{"compound": "bare TiN(100) surface", "system": "tricarbonyl(2,3-dimethylbutadiene)ruthenium adsorbed on a full inhibitor layer of 3-hexyne (bound by hexyne → C6H9* + ½ H2; 2.8 per nm²), 1.78 nm² surface unit cell", "method": "rev-vdW-DF2//r2SCAN+rVV10", "remark": "not checked against measurements; its electronic state is in doubt", "molecular adsorption energy (negative if bound) [eV]": -0.44}
{"compound": "amorphous oxide with a metal composition of In:Ga:Zn = 5:1:6", "system": "O atom (bonded to 1 In and 3 Zn; 3.48 Å from the defect) at an O vacancy (charge +2; the missing O was bonded to 2 In and 2 Zn; nearest metals In at 2.5 Å, Zn at 2.6 Å, Zn at 2.6 Å, Zn at 2.6 Å and In at 2.7 Å)", "method": "DFT-r2SCAN", "remark": "such values missed their lab check; a learned potential made the glass", "quadrupole coupling C_Q of ¹⁷O [MHz]": 1.13, "field-gradient asymmetry η": 0.22}
{"compound": "AlMe2Cl adsorbed on Cu(100), with half a layer of Cl in fourfold hollows (c(2×2))", "system": "coverage 0.99 per nm², intact", "method": "rev-vdW-DF2", "remark": "not checked against measurements", "adsorption energy (against half a free [AlMe2Cl]2 molecule) [eV]": 0.13}
{"compound": "alpha-Al₂O₃", "system": "substitutional Ga impurity at the Al site, charge state -2, off-center Ga, phonon-carrier scattering neglected, directionally averaged", "method": "r2SCAN + T-matrix and Boltzmann transport", "remark": "this method missed its lab check on dopants that give free carriers; the defect's scattering is probably a little low; may not be converged in the phonon mesh", "threshold defect concentration (lowering the lattice thermal conductivity at 300 K by 10%) [cm⁻³]": 1.7e+19, "threshold defect concentration (lowering the lattice thermal conductivity at 300 K by 50%) [cm⁻³]": 2.8e+20}
{"compound": "GaN", "space_group": "P6₃mc, #186", "system": "ordered alloy with In on 1 of 6 Ga sites, wurtzite phase, neutral Ga₅InN₆ cell with P31m symmetry, under uniaxial tensile stress in the [0001] direction", "method": "DFT-r2SCAN", "remark": "on a coarse k-mesh that may miss the band edges", "band gap (from the highest filled to the lowest empty level, so zero if the guest adds carriers, at r2SCAN's highest stress) [eV]": 0.62}
{"compound": "gaseous P(O)H", "system": "name: hydridooxophosphorus", "method": "binary-encounter-Bethe (BEB) theory on Hartree-Fock orbitals with an ωB97M-V threshold", "remark": "not checked against measurements", "total electron-impact ionization cross section at 12 eV [Å²]": 0.205, "total electron-impact ionization cross section at 15 eV [Å²]": 0.621, "total electron-impact ionization cross section at 20 eV [Å²]": 1.63, "total electron-impact ionization cross section at 30 eV [Å²]": 3.19, "total electron-impact ionization cross section at 50 eV [Å²]": 4.49, "total electron-impact ionization cross section at 70 eV [Å²]": 4.81}
{"compound": "gaseous CF3COMe", "system": "name: 1,1,1-trifluoroacetone", "method": "ωB97M-V//ωB97X-D3(BJ)", "C 2p share of the extra electron's orbital in the relaxed anion [%]": 46, "O 2p share of the extra electron's orbital in the relaxed anion [%]": 33, "H 1s share of the extra electron's orbital in the relaxed anion [%]": 6, "F 2p share of the extra electron's orbital in the relaxed anion [%]": 5, "share of the extra electron's orbital in the relaxed anion that lies outside the free atoms' occupied shells [%]": 7, "root-mean-square radius of the extra electron's orbital in the relaxed anion [Å]": 1.6}
{"compound": "AlN (wurtzite), Gd content 8.33% of cation sites", "system": "(0001) layer, 0% biaxial strain, one quasi-random Al₄₄Gd₄N₄₈ structure, lowest polarization-inversion path found with no constraint on the path, 48 formula units", "method": "r2SCAN+rVV10", "remark": "not checked against measurements", "switching barrier [meV per formula unit]": 71.7}